Calculated properties

We ran ωB97X-D3(BJ) on gaseous GeF4(py)⁻ (doublet, anion of: tetrafluoro(pyridine)germanium) and found that its maximum F–Ge–N valence angle is 120 °.